Computed values

* Pt5SiBi (P4/mmm): DFT-r2SCAN 6p orbital population per Bi atom (occupied states) 2.9, Bi 6p-band center vs. EF (occupied states) -5.29 eV
* Ru2MnSi (P4/mmm): DFT-r2SCAN 4d orbital population per Ru atom (occupied states) 7.5, Ru 4d-band center vs. EF (occupied states) -3.03 eV, 3d orbital population per Mn atom (occupied states) 5.6, Mn 3d-band center vs. EF (occupied states) -2.97 eV, 3p orbital population per Si atom (occupied states) 2.7, Si 3p-band center vs. EF (occupied states) -4.77 eV
* MgScVS4 (Imma): DFT-r2SCAN 3d orbital population per Sc atom (occupied states) 1.6, 3d orbital population per V atom (occupied states) 3.5, barycentre of the filled part of the V 3d band referenced to the valence band edge Ev -1.62 eV, 3p orbital population per S atom (occupied states) 5.0, barycentre of the filled part of the S 3p band referenced to the valence band edge Ev -2.72 eV
* Mn2TiGa (P4/mmm): DFT-r2SCAN 4p orbital population per Ga atom (occupied states) 2.7, Ga 4p-band center vs. EF (occupied states) -3.28 eV
* Sc6CO2N2 (C2/m): DFT-r2SCAN 3d orbital population per Sc atom (occupied states) 1.6, Sc 3d-band center vs. EF (occupied states) -3.26 eV, 2p orbital population per C atom (occupied states) 3.5, C 2p-band center vs. EF (occupied states) -2.71 eV, 2p orbital population per O atom (occupied states) 5.0, O 2p-band center vs. EF (occupied states) -6.33 eV
* ZrIrCuSn (F-43m): DFT-r2SCAN 5s orbital population per Sn atom (occupied states) 1.3, barycentre of the filled part of the Sn 5s band referenced to the valence band edge Ev -8.74 eV, 5p orbital population per Sn atom (occupied states) 3.1, barycentre of the filled part of the Sn 5p band referenced to the valence band edge Ev -4.00 eV
* rhodium diantimonide (Pnnm): DFT-r2SCAN 4d orbital population per Rh atom (occupied states) 8.4, Rh 4d-band center vs. EF (occupied states) -2.83 eV, 5s orbital population per Sb atom (occupied states) 1.7, Sb 5s-band center vs. EF (occupied states) -9.47 eV, 5p orbital population per Sb atom (occupied states) 3.2, Sb 5p-band center vs. EF (occupied states) -3.24 eV
* TlCe2CuS4 (Cmcm): DFT-r2SCAN 3d orbital population per Cu atom (occupied states) 9.7, barycentre of the filled part of the Cu 3d band referenced to the valence band edge Ev -2.53 eV, 3p orbital population per S atom (occupied states) 4.7, barycentre of the filled part of the S 3p band referenced to the valence band edge Ev -3.48 eV
* La2RhCu3 (Pmm2): DFT-r2SCAN 5d orbital population per La atom (occupied states) 2.2, La 5d-band center vs. EF (occupied states) -2.44 eV, 4f orbital population per La atom (occupied states) 0.2, La 4f-band center vs. EF (occupied states) -2.04 eV, 4d orbital population per Rh atom (occupied states) 8.5, Rh 4d-band center vs. EF (occupied states) -2.25 eV
* Sr3Ag4Sn4 (Immm): DFT-r2SCAN 4d orbital population per Ag atom (occupied states) 9.8, Ag 4d-band center vs. EF (occupied states) -4.69 eV, 5s orbital population per Sn atom (occupied states) 1.6, Sn 5s-band center vs. EF (occupied states) -7.10 eV, 5p orbital population per Sn atom (occupied states) 3.5, Sn 5p-band center vs. EF (occupied states) -1.79 eV
* La2Pd6SiB (R-3m): DFT-r2SCAN 5d orbital population per La atom (occupied states) 1.9, La 5d-band center vs. EF (occupied states) -2.91 eV, 4f orbital population per La atom (occupied states) 0.2, La 4f-band center vs. EF (occupied states) -2.60 eV, 4d orbital population per Pd atom (occupied states) 9.2, Pd 4d-band center vs. EF (occupied states) -3.52 eV
* FeCoAlB2 (Amm2): DFT-r2SCAN 3d orbital population per Fe atom (occupied states) 6.9, Fe 3d-band center vs. EF (occupied states) -2.70 eV, 3d orbital population per Co atom (occupied states) 7.9, Co 3d-band center vs. EF (occupied states) -2.73 eV, 3p orbital population per Al atom (occupied states) 2.2, Al 3p-band center vs. EF (occupied states) -5.04 eV
* Ca3Ag2Ga4 (C2/m): DFT-r2SCAN 4d orbital population per Ag atom (occupied states) 9.8, Ag 4d-band center vs. EF (occupied states) -5.07 eV, 4s orbital population per Ga atom (occupied states) 1.3, Ga 4s-band center vs. EF (occupied states) -6.16 eV, 4p orbital population per Ga atom (occupied states) 2.7, Ga 4p-band center vs. EF (occupied states) -2.11 eV
* TaZnAl4 (Pmmm): DFT-r2SCAN 5d orbital population per Ta atom (occupied states) 4.4, Ta 5d-band center vs. EF (occupied states) -2.28 eV, 3d orbital population per Zn atom (occupied states) 9.9, Zn 3d-band center vs. EF (occupied states) -7.95 eV, 3p orbital population per Al atom (occupied states) 2.3, Al 3p-band center vs. EF (occupied states) -4.12 eV
* C14H20MnN2O14 (P-1): r2SCAN+U+rVV10 2p orbital population per N atom (occupied states) 1.8, barycentre of the filled part of the N 2p band referenced to the valence band edge Ev -8.85 eV, 1s orbital population per H atom (occupied states) 0.5, barycentre of the filled part of the H 1s band referenced to the valence band edge Ev -7.14 eV, 3d orbital population per Mn atom (occupied states) 5.2, barycentre of the filled part of the Mn 3d band referenced to the valence band edge Ev -1.83 eV
* Tl3InPu2Te6 (C2/m): r2SCAN+rVV10 6s orbital population per Tl atom (occupied states) 1.9, barycentre of the filled part of the Tl 6s band referenced to the valence band edge Ev -4.91 eV, 6p orbital population per Tl atom (occupied states) 1.1, 5s orbital population per In atom (occupied states) 1.1, barycentre of the filled part of the In 5s band referenced to the valence band edge Ev -5.80 eV, 5p orbital population per In atom (occupied states) 1.7
* RbGa(SeO4)2 (P-3): DFT-r2SCAN 4p orbital population per Se atom (occupied states) 1.4, barycentre of the filled part of the Se 4p band referenced to the valence band edge Ev -5.17 eV, 2p orbital population per O atom (occupied states) 4.9, barycentre of the filled part of the O 2p band referenced to the valence band edge Ev -2.05 eV
* Ti4BBi2 (I4/m): DFT-r2SCAN 6p orbital population per Bi atom (occupied states) 3.7, Bi 6p-band center vs. EF (occupied states) -3.03 eV
* W4BeB3 (Pmm2): DFT-r2SCAN 5d orbital population per W atom (occupied states) 4.9, W 5d-band center vs. EF (occupied states) -4.06 eV, 2p orbital population per B atom (occupied states) 2.6, B 2p-band center vs. EF (occupied states) -5.75 eV
* NaBa3MoO6 (C2/c): r2SCAN+U 5p orbital population per Ba atom (occupied states) 5.8, barycentre of the filled part of the Ba 5p band referenced to the valence band edge Ev -12.23 eV, 4d orbital population per Mo atom (occupied states) 3.5, barycentre of the filled part of the Mo 4d band referenced to the valence band edge Ev -4.61 eV, 2p orbital population per O atom (occupied states) 5.1, barycentre of the filled part of the O 2p band referenced to the valence band edge Ev -3.06 eV
* La2Ni3Al5 (Ibam): DFT-r2SCAN 5d orbital population per La atom (occupied states) 2.4, La 5d-band center vs. EF (occupied states) -2.32 eV, 4f orbital population per La atom (occupied states) 0.2, La 4f-band center vs. EF (occupied states) -1.58 eV, 3d orbital population per Ni atom (occupied states) 8.9, Ni 3d-band center vs. EF (occupied states) -1.93 eV
* Na6BiF12 (P-1): DFT-r2SCAN 6s orbital population per Bi atom (occupied states) 0.9, barycentre of the filled part of the Bi 6s band referenced to the valence band edge Ev -9.81 eV, 6p orbital population per Bi atom (occupied states) 0.8, barycentre of the filled part of the Bi 6p band referenced to the valence band edge Ev -5.36 eV, 2p orbital population per F atom (occupied states) 5.6, barycentre of the filled part of the F 2p band referenced to the valence band edge Ev -2.20 eV
* Mn5Al (Cmmm): DFT-r2SCAN 3d orbital population per Mn atom (occupied states) 5.6, Mn 3d-band center vs. EF (occupied states) -3.52 eV, 3p orbital population per Al atom (occupied states) 3.1, Al 3p-band center vs. EF (occupied states) -3.36 eV
* AuBi3 (P21/m): r2SCAN+rVV10 5d orbital population per Au atom (occupied states) 9.6, Au 5d-band center vs. EF (occupied states) -5.05 eV, 6s orbital population per Bi atom (occupied states) 1.9, Bi 6s-band center vs. EF (occupied states) -10.95 eV, 6p orbital population per Bi atom (occupied states) 3.1, Bi 6p-band center vs. EF (occupied states) -2.96 eV
* Sr2Ga5Sn (Cmcm): DFT-r2SCAN 4s orbital population per Ga atom (occupied states) 1.1, Ga 4s-band center vs. EF (occupied states) -6.65 eV, 4p orbital population per Ga atom (occupied states) 2.3, Ga 4p-band center vs. EF (occupied states) -3.25 eV, 5s orbital population per Sn atom (occupied states) 1.4, Sn 5s-band center vs. EF (occupied states) -7.69 eV
* LiNpF6 (C2/m): r2SCAN+U 6d orbital population per Np atom (occupied states) 1.3, barycentre of the filled part of the Np 6d band referenced to the valence band edge Ev -4.16 eV, 5f orbital population per Np atom (occupied states) 3.4, barycentre of the filled part of the Np 5f band referenced to the valence band edge Ev -1.85 eV, 2p orbital population per F atom (occupied states) 5.4, barycentre of the filled part of the F 2p band referenced to the valence band edge Ev -3.31 eV
* V2CoGa (P4/mmm): DFT-r2SCAN 4p orbital population per Ga atom (occupied states) 2.7, Ga 4p-band center vs. EF (occupied states) -3.28 eV
* TiPd5Sn (P4/mmm): DFT-r2SCAN 3d orbital population per Ti atom (occupied states) 2.6, Ti 3d-band center vs. EF (occupied states) -3.03 eV, 4d orbital population per Pd atom (occupied states) 9.3, Pd 4d-band center vs. EF (occupied states) -3.61 eV, 5s orbital population per Sn atom (occupied states) 1.4, Sn 5s-band center vs. EF (occupied states) -8.24 eV
* C16H22Br6F2N2Sn (P-1): r2SCAN+rVV10 2p orbital population per N atom (occupied states) 3.5, barycentre of the filled part of the N 2p band referenced to the valence band edge Ev -7.44 eV, 1s orbital population per H atom (occupied states) 0.6, barycentre of the filled part of the H 1s band referenced to the valence band edge Ev -5.54 eV, 5s orbital population per Sn atom (occupied states) 1.2, barycentre of the filled part of the Sn 5s band referenced to the valence band edge Ev -7.30 eV
* NbN (I41md): DFT-r2SCAN 4d orbital population per Nb atom (occupied states) 3.5, barycentre of the filled part of the Nb 4d band referenced to the valence band edge Ev -3.48 eV, 2p orbital population per N atom (occupied states) 4.1, barycentre of the filled part of the N 2p band referenced to the valence band edge Ev -5.08 eV
* HoAuGe (P63mc): DFT-r2SCAN 4p orbital population per Ge atom (occupied states) 3.2, Ge 4p-band center vs. EF (occupied states) -3.76 eV
* Zr2PtSi (Amm2): DFT-r2SCAN 4d orbital population per Zr atom (occupied states) 3.0, Zr 4d-band center vs. EF (occupied states) -2.31 eV, 5d orbital population per Pt atom (occupied states) 8.8, Pt 5d-band center vs. EF (occupied states) -4.28 eV, 3p orbital population per Si atom (occupied states) 3.1, Si 3p-band center vs. EF (occupied states) -3.21 eV